Computed values

formula; symmetry; system; theory; remark; result
cluster of 3 Mo atoms on the bare monoclinic ZrO₂(1̄11) surface; -; most stable structure that is 3D or stands on the surface; r²SCAN+rVV10; -; "shortest Mo-Mo internuclear distance in the cluster 2.19 Å; shortest bond length to surface O 2.10 Å; cluster net charge from Bader analysis 0.54 e; Hirshfeld-partitioned net spin moment on the supported cluster 0.2 μ_B; cluster–support adhesion energy, E_adh (gas-phase cluster fixed in the adsorbed geometry as reference, positive for binding) 4.02 eV"
an S vacancy with added F near the interface of amorphous Al2O3 on monolayer MoS2; -; 1.5 Å into the monolayer MoS2 from interface 1; TASK; "one site in one model; the same calculation in HSE06 missed its lab check"; Fermi level at the +1/0 charge-state crossover, relative to the monolayer MoS₂ VBM 1.41 eV
Si(111), with one Br on each top Si atom; -; etch step (*Si)3SiBr + Cl(g) → Si-Cl-Si, with the radical bridging the two atoms whose bond has parted (Cl• breaking the Si-Si back bond), 1.15 nm² cell; RPBE//r²SCAN+rVV10; "not checked against measurements; without the halogen atom's spin-orbit coupling"; minimum ΔE_rxn over the sites sampled (separated reactants → product) 1.17 eV
V_O near the Al₂O₃/Si(001) interface; -; 6.7 Å into the amorphous Al2O3 from interface 2, the lower (001) face of Si against Al2O3, at a site bonded to 3 Al, Fermi level at the VBM of Si, against O2 molecules; HSE06 hybrid DFT; "one site in one model; a lower structure may be missing; not checked against measurements"; formation energy (q = +2) 4.63 eV
clean wurtzite ZnO(101̄0) surface; -; etch step CF3I(g) → CF3 (on 1 O) + I (on 2 Zn) (CF3I breaking its C-I bond), 1.34 nm² supercell; RPBE//r²SCAN+rVV10; not checked against measurements; "reaction barrier measured from the adsorbed initial state 1.81 eV; E_TS (relative to separated reactants) 1.57 eV; reverse barrier 3.39 eV"
amorphous Ga-Zn-O with Ga:Zn = 5:1; -; "O atom (bonded to 3 Ga; 3.54 Å from the defect) at an O vacancy holding two H (charge 0; as two H on metals; the missing O was bonded to 3 Ga; nearest metals Ga at 1.7 Å, Ga at 1.9 Å, Ga at 2.3 Å, Ga at 3.3 Å and Ga at 3.4 Å)"; r2SCAN meta-GGA; "such values missed their lab check; a learned potential made the glass"; "¹⁷O NMR quadrupolar coupling parameter C_Q 4.51 MHz; EFG asymmetry parameter η 0.43"
Si-N bond breaking by aqueous N(CH₃)₄⁺/OH⁻ etchant in the Si nitride model cluster Si(NHSiH₃)(NH₂)₂-NHSiH₃; -; associative mechanism, not the lowest pathway located, 3 additional explicit waters, preformed etchant complex at 1 mol/L; ωB97M-V/SMD//B3LYP-D4; "this method missed its lab check; ωB97M-V's Si-N barriers are far below those from measured etch rates"; overall free-energy barrier ΔG‡ (25 °C, largest climb from the reactants or any earlier minimum) 54.1 kJ mol⁻¹
a-In–Ga–Zn–O with cation ratio In:Ga:Zn = 1:3:2; -; "Ga atom (bonded to 4 O; to 5 O without the defect; 3.21 Å from the defect) at an O vacancy (charge +2; the missing O was bonded to 2 In, 1 Ga and 1 Zn; nearest metals Zn at 2.2 Å, In at 2.3 Å, In at 2.3 Å, Ga at 2.9 Å and Ga at 3.2 Å)"; LAK on r²SCAN geometries; "such values missed their lab check; a learned potential made the glass"; gallium-71 quadrupolar coupling C_Q 12.2 MHz
CH₃CH* fragmentation step giving CH₃* + CH* on an Ir(100) slab; -; -; RPBE//rev-vdW-DF2; not checked against measurements; ΔE of reaction with adsorbates at infinite separation -0.35 eV
a-In–Ga–Zn–O with cation ratio In:Ga:Zn = 2:3:1; -; "O atom (bonded to 1 In and 2 Ga; 3.27 Å from the defect) at an O vacancy (charge 0; the missing O was bonded to 2 Ga and 1 Zn; nearest metals Ga at 0.9 Å, Ga at 2.0 Å, Zn at 2.2 Å, Zn at 2.9 Å and Ga at 3.2 Å)"; r2SCAN meta-GGA; "not checked against measurements; a learned potential made the glass; includes a lasting rearrangement of the glass; with the core hole its sign may differ"; "initial-state chemical shift of the O 1s binding energy from its mean in the defect-free film 0.23 eV; defect-induced initial-state shift in the O 1s binding energy of the same atom 0.03 eV"
a-In–Ga–Zn–O with cation ratio In:Ga:Zn = 1:1:2; -; "O atom (bonded to 1 In and 2 Zn; 3.39 Å from the defect) at an O vacancy (charge 0; the missing O was bonded to 1 In and 2 Zn; nearest metals Zn at 1.6 Å, Zn at 1.6 Å, In at 2.1 Å, Zn at 2.8 Å and In at 3.0 Å)"; HSE06 on r²SCAN geometries; "such values missed their lab check; a learned potential made the glass"; ¹⁷O NMR quadrupolar coupling parameter C_Q 5.12 MHz
hydroxylated anatase TiO2(001), with 4.7 terminal OH per nm²; -; "C atom (bonded to 3 H and O; one of 4 alike) of intact adsorbed Hf(OMe)4, coverage 0.78 per nm²"; r²SCAN ΔSCF on r²SCAN+rVV10 geometries; "its lab check passed, but had no case like this; the real surface's full reconstruction is left out"; C 1s BE (vs. E_vac of the adsorbate-free surface, one-point calibration to experiment) 291.79 eV
reaction Ru(cymene)(chd)* → Ru(cymene)* + chd* on Ru(10-15) precovered with 0.6 cymene per nm²; -; 1.69 nm² cell, chd: 1,3-cyclohexadiene, cymene: p-cymene; r²SCAN+rVV10//rev-vdW-DF2; "the same calculation in rev-vdW-DF2 missed its lab check on clean surfaces' barriers; the barrier may be far too high, as the path may not begin at the reactant's lowest pose; the layer rearranges into a higher form than its reference, and a lower one may exist; close to its periodic image, so may depend on the cell's size; the search may have missed a lower arrangement of the layer"; "apparent activation energy relative to the gas-phase reactant -4.84 eV; transition-state energy relative to that on the clean surface, both referenced to the gas phase 1.02 eV"
indium phosphide; F4̄3m; (1 1 1) face, one face of a slab cut with steps, 20.5 Å thick, lateral cell 8.35 by 8.35 Å, included angle 60°, P lying 0.06 Å under that face's outermost atom; r2SCAN meta-GGA; may depend on the slab's thickness; "q_Bader -0.76 e; d_min(P-In) 2.498 Å"
beta-Ga2O3; C2/m; S on O's site next to a vacancy of Ga, on the Ga site with 4 O neighbours at a mean 1.84 Å and the O site with 4 Ga neighbours at a mean 2.01 Å, net spin 1 μB at charge +2 and 0 μB at charge +1, in a metastable form at charge +2 and +1; r²SCAN + one-dimensional multiphonon theory with HSE06 coupling; "it has rearranged away from the named sites; one charge is never the lowest (negative U); the same atoms are lower as another defect; the host also self-traps holes; the repulsion is overstated; such values missed their lab check badly, and real capture can be far faster"; hole capture cross section by direct multiphonon emission at room temperature for the defect in charge state +1 5.2e-21 cm²
glassy In₂O₃; -; "O atom (bonded to 4 In; 3.52 Å from the defect) at an O vacancy (charge 0; the missing O was bonded to 4 In; nearest metals In at 1.8 Å, In at 1.9 Å, In at 2.2 Å, In at 2.9 Å and In at 3.5 Å)"; HSE06 on r²SCAN geometries; "such values missed their lab check; a learned potential made the glass; it may ionize in a larger cell"; ¹⁷O NMR quadrupolar coupling parameter C_Q 3.03 MHz
amorphous In-Ga-O with In:Ga = 1:2; -; O atom (bonded to 4 In at 2.10 to 2.29 Å), no defects, quench #5; r²SCAN with semicore states; "such values missed their lab check; a learned potential made the glass"; ¹⁷O NMR quadrupolar coupling parameter C_Q -3.09 MHz
O vacancy near the Si₄O₅N₂-on-Si(001) interface after H addition to the defect; -; in the amorphous Si₄O₅N₂, 1.5 Å away from interface 1; TASK; "one site in one model; a metastable level in HSE06; the passivant doesn't stay bonded at the defect; its rebonding leaves an atom further out short of a bond; the same calculation in HSE06 missed its lab check"; "energy of the +1/0 charge transition level above the valence-band maximum of silicon 0.90 eV; energy of the 0/-1 charge transition level above the valence-band maximum of silicon 0.00 eV"
a-InGaZnO₄ (cooling rate 3 K/ps); -; "Ga atom (neighbours O at 1.80, 1.84 and 1.91 Å; H at 1.59 Å; nearest metal Ga at 3.02 Å; 1.59 Å from the defect) at an O vacancy with one H 3.4 Å away (charge -1; as H on metal; the missing O was bonded to 2 Ga and 2 Zn; the metals nearest to the vacant site are Zn at 1.3 Å, Zn at 1.6 Å, Ga at 2.3 Å, In at 2.8 Å and Ga at 3.2 Å)"; r2SCAN meta-GGA; "such values missed their lab check; a learned potential made the glass; it may ionize in a larger cell; metals trap two of the electrons, and in HSE06 such forms are almost never as stable as charge +1"; "gallium-71 quadrupolar coupling C_Q 20.2 MHz; EFG asymmetry parameter η 0.47"
rhombohedral LaAlO3; R-3c; N on O's site next to Si on Al's site, in its lowest form at each charge; DD-r²SCAN; "rough, as the host's stress is far from linear; the supercell may bias an open shell's anisotropy; not checked against measurements"; "lowest principal elastic dipole moment at charge +1 and E_F = E_v (positive sign: defect expands the lattice) -6.2 eV; middle principal elastic dipole moment at charge +1, Fermi level at VBM (sign convention: positive expands the crystal) -2.1 eV; largest principal elastic dipole component, q = +1, Fermi level referenced to and set at the VBM (positive sign for lattice dilation) -0.5 eV"
silicon carbide; P6₃mc; C-site P at an a-type TED, 4H polytype, b = 1/3⟨11-20⟩, line direction [0001], slip plane (11̄00), lowest-energy core found, defect spacing 10.1 Å along the line; HSE06 on r²SCAN geometries; "the same calculation in r2SCAN missed its lab check in Si; may not be converged with the cell's size; a better reconstructed core would probably bind less"; "defect–dislocation binding energy at midgap E_F, q = 0 at the core and q = +1 in the bulk, positive for attraction 3.81 eV; binding energy to the dislocation in charge state +1 (positive = attractive) 3.78 eV"
Ni(cyclo[C(CHCH3)CHCHCHCH]) adsorbed on Ni-terminated δ-Ni2Si(100) (axes b < a < c) precovered with 15.3 Si per nm²; -; 1.05 nm² cell; rev-vdW-DF2; this method missed its lab check on clean surfaces; formation energy relative to Ni(s), CH₄(g) and H₂(g) 5.80 eV
corundum (aluminum oxide); -; nearest-neighbor La_{Al}–Y_{Al} pair, charge +2, spin 1, about C1 symmetry, nucleus: O with 3 Al at 1.86 to 1.92 Å, 1 O at 2.11 Å and 1 La at 2.24 Å, 2.11 Å from the atom with the most spin; HSE06 hybrid DFT; -; "isotropic hyperfine interaction with the oxygen-17 nucleus -35.2 MHz; ¹⁷O anisotropic HFCC A_aniso (A∥ = A_iso + 2A_aniso) -27.3 MHz; ¹⁷O quadrupolar coupling constant C_Q -4.55 MHz; EFG asymmetry parameter η 0.30; Voronoi atomic spin population ρ 0.317 electrons; s contribution to the site's PAW-sphere spin magnetisation 0.011 electrons"
single Hf atom on freestanding 1H-MoTe₂ monolayer with one Te vacancy in the top Te layer; -; at its adsorption site for approach from above, sheet supercell of 62 atoms; HSE06+rVV10 on r²SCAN+rVV10 geometries; -; "highest occupied eigenvalue aligned to the electrostatic vacuum potential on the atom's side -5.03 eV; lowest unoccupied molecular orbital (LUMO) energy with respect to the vacuum on the atom's side of the sheet -3.62 eV"
Si₃N₄ on polar-face Al₀.₂₅Ga₀.₇₅N; -; "Al atom (bonded to 4 N at 1.87 to 1.93 Å; 2.0 Å from the defect's centre; 3.1 Å into the Al0.25Ga0.75N from the interface at the N face (000-1) of Al0.25Ga0.75N) at interstitial H (charge +1; 5.1 Å into the Al0.25Ga0.75N from the interface at the N face (000-1) of Al0.25Ga0.75N) in a stack"; PBEsol ΔSCF on HSE06 geometries; "atoms' shifts narrowly missed their lab check; one small model of the interface; the frozen core made Al's shifts 12% off in test molecules"; "Al 2p core-level shift relative to the same atom in the defect-free structure 0.39 eV; Al 2p chemical shift due to initial-state effects, relative to the same atom in the defect-free system 0.42 eV; final-state (screening) contribution to the Al 2p binding energy shift relative to the same atom in the defect-free structure -0.03 eV"
Ta(NMe2)5 adsorbed on hydroxylated hexagonal La2O3(0001), with 10.0 OH per nm²; -; molecular adsorbate, areal density 0.83 nm⁻²; rev-vdW-DF2//r²SCAN+rVV10; "not checked against measurements; one of several forms of this termination; the surface is metastable, as it has a lower form; a bond of the surface opens"; adsorption energy (negative if bound) -1.07 eV
amorphous Ga-Zn oxide (Ga:Zn = 1:1); -; O atom (bonded to 2 Ga and 1 Zn at 1.85 to 1.98 Å), defect-free, quenched sample 8; r²SCAN with semicore states; "such values missed their lab check; a learned potential made the glass"; ¹⁷O NMR quadrupolar coupling parameter C_Q 3.86 MHz
clean Ta(110); -; ordered monolayer of the phosphonic acid C7H9O3P (R-PO(OH)2 → RPO3H* + ½ H2, R = benzyl), 3.72 molecules/nm², 2 per cell; rev-vdW-DF2; this kind of calculation missed its lab check; ML thickness (top atom of uncoated substrate to top atom of film, leaving out H) 7.3 Å
clean ZrN(100) surface; -; ordered monolayer of the amine C6H7N (R-NH2 → RNH2*, R = phenyl), 4.77 molecules/nm², 2 per cell; optB88-vdW on rev-vdW-DF2 geometries; not checked against measurements; energy of reaction per attached molecule starting from the unfunctionalised substrate and the gas (negative if downhill) -1.25 eV
amorphous In-Ga oxide (In:Ga = 1:1); -; "Ga atom (bonded to 4 O; to 5 O without the defect; 2.38 Å from the defect) at an O vacancy holding one H (charge +1; as H on metal; the missing O was bonded to 1 In and 2 Ga; nearest metals Ga at 1.9 Å, In at 2.2 Å, Ga at 2.4 Å, Ga at 2.9 Å and Ga at 3.5 Å)"; r2SCAN meta-GGA; "not checked against measurements; a learned potential made the glass; without the cell's charged background, about 0.2 eV higher per unit of positive charge; with the core hole its sign may differ"; "initial-state chemical shift of the Ga 1s binding energy from its mean in the defect-free film 0.62 eV; defect-induced initial-state shift in the Ga 1s binding energy of the same atom 0.52 eV"
clean RuAl(110) surface; -; ordered monolayer of the thiol C11H25NS (R-SH → RS* + ½ H2, R = 11-aminoundecyl), 5.32 molecules/nm², 2 per cell; BEEF-vdW on rev-vdW-DF2 geometries; "not checked against measurements; r2SCAN+rVV10's magnetism here may be an artefact"; "energy of reaction per attached molecule starting from the unfunctionalised substrate and the gas (negative if downhill) -2.23 eV; work function of the bare surface 4.91 eV"
Al vacancy near the pseudomorphic Al₀.₅Ga₀.₅N/GaN(0001) interface; -; distance 4.1 Å into the Al₀.₅Ga₀.₅N from interface 1, Ga-face GaN(0001) against Al₀.₅Ga₀.₅N, site coordinated by 4 N; HSE06 hybrid DFT; "one site in one model; a metastable level; the defect moves or rebonds away from this site; a broken-symmetry spin state; this method missed its lab check"; "ε(+2/+1) − E_VBM, GaN 0.79 eV; conduction band minimum of GaN minus the (+2/+1) charge transition level 2.42 eV; ε(+2/+1) − E_VBM, Al₀.₅Ga₀.₅N 1.06 eV; conduction band minimum of Al₀.₅Ga₀.₅N minus the (+2/+1) charge transition level 3.09 eV"